DFT results

LAK on r²SCAN geometries run on amorphous InGaZnO4 (cooled at 3 K/ps), O atom (bonded to 3 In and 1 Ga; 2.53 Å from the defect) at an O vacancy holding one H (charge -1; as H on metal; the missing O was bonded to 2 Ga and 1 Zn; nearest metals Zn at 1.4 Å, Ga at 1.4 Å, Ga at 2.0 Å, Zn at 3.4 Å and Zn at 3.7 Å) (remark: such values missed their lab check; a learned potential made the glass; it may ionize in a larger cell; metals trap two of the electrons, and in HSE06 such forms are almost never as stable as charge +1) finished: ¹⁷O quadrupole coupling constant (C_Q) = -1.54 MHz